First-principles data

When ScGe3 in Cmcm is calculated with MACE-MPA-0 (machine-learned potential), the frequency of the lowest Γ-point optical mode (negative values denote imaginary frequencies) is 57.61 cm⁻¹.